crystal & symmetry & case & method & result \\
\hline
TaCaBa₂O₆ & C2/m, monoclinic & biaxially strained by +1% in the (001) plane, cell otherwise fixed & GGA-PBEsol & N(E) within ~0.2 eV of EF 0.977 states/eV per atom; total energy per atom referenced to zero strain 1.953 meV per atom; mean in-plane stress σ∥ (positive = tensile) 2.341 GPa \\
Ge3S2Te4 & P3m1 & at 4 GPa & r2SCAN+rVV10 & volume per atom 23.0 Å3/atom \\
ordered NbW₀.₂₅Mo₀.₇₅ & I4/mmm, tetragonal & I4/mmm atomic arrangement with 50% mixed pairs & PET-MAD-S 1.6 (machine-learned potential) & B0 150 GPa \\
Cu₅Ge & R32, rhombohedral & [112̄0] axis strained by +1.5%, remaining dimensions unchanged & vdW-DF3-opt2 & N(E) within ~0.2 eV of EF 0.281 states/eV per atom \\